Computed values

| Crystal | Space group | System | Functional | Net moment [μB/atom] |
|---|---|---|---|---|
| (11-20)-oriented rhombohedral LiCrSe2 surface | R-3m | 11.0 Å thick film | HSE06 | 0.8 |